Computed values

When gallium-site silicon (Si$_{Ga}$) (next to 2 Bi and 2 Sb) in Ga$_{4}$Sb$_{3}$Bi in P-4m2, tetragonal (site fraction 1/16) is calculated with PBE+D3(BJ) (remark: doubtful: it includes the strain energy of another functional's geometry), the energy of substitution is 0.80 eV.
We ran GGA-PBEsol on the (10-10) surface plane of AuCu$_{3}$Sn$_{4}$ in P-3m1, trigonal (film 10.8 angstroms in thickness) and found that its electronic density of states near the Fermi level (within about 0.2 eV) is 0.456 states/eV per atom.
When a neutral sulfur-site vacancy (V$_{S}$) (site 2 of 3) in a sheet of WSSe (27-atom simulation cell) is calculated with GGA-PBEsol (remark: doubtful), the CBM depth below vacuum is 4.42 eV.
When neutral interstitial hydrogen (H$_{i}$) in ordered Si$_{2.5}$Ge$_{0.5}$C$_{2}$ in Cm, monoclinic (30-atom simulation cell) is calculated with GGA-PBE, the electronic density of states near the Fermi level (within about 0.4 eV) is 0.069 states/eV per atom.
We ran DFT-LDA on the (100) surface plane of KNa$_{2}$AsO$_{4}$ in I-42m, tetragonal (film 8.6 angstroms in thickness) and found that its CBM depth below vacuum is 3.13 eV.
When YScO$_{3}$ in R3, rhombohedral is calculated with SevenNet-0 (machine-learned potential), the formation energy is -3.48 eV/atom.
We ran GGA-PBEsol on the (010) surface plane of Ta$_{3}$CN$_{2}$ in Ama2, orthorhombic (film 13.6 angstroms in thickness) and found that its WF is 4.46 eV.
When the (11-20) surface plane of NbSiC$_{2}$ in R3m, rhombohedral (film 9.6 angstroms in thickness) is calculated with GGA-PBEsol, the specific surface energy is 1.92 J m⁻².
When a sheet of WSTe is calculated with GGA-PBE (remark: doubtful), the IP is 5.72 eV.
We ran PET-MAD-S 1.6 (machine-learned potential) on the (010) surface plane of AuCuSn$_{8}$ in C222, orthorhombic (film 11.8 angstroms in thickness) and found that its specific surface energy is 0.36 J m⁻².
We ran r2SCAN+rVV10 on neutral interstitial oxygen (O$_{i}$) in ZrMoSe$_{4}$ in P-6m2, hexagonal (supercell size: 24 atoms, reference: pure elements) and found that its formation enthalpy is -2.50 eV.
We ran SCAN on the (100) surface plane of ordered In$_{0.8}$Ga$_{0.2}$As in Imm2, orthorhombic (film 6.5 angstroms in thickness) and found that its IP is 5.12 eV.